| compound | symmetry | functional | V/N [Å³/atom] |
|---|---|---|---|
| Ca$_3$Na$_3$AsSb$_2$ | P-62m, no. 189 | PBEsol+D3(BJ) | 25.4 |